| Compound | Symmetry | Theory | Energy of mixing ΔE_mix (reference states: BN and BAs, both in space group F-43m) [meV atom⁻¹] |
|---|---|---|---|
| B2AsN | P-4m2 | RPA@r²SCAN | 766.6 |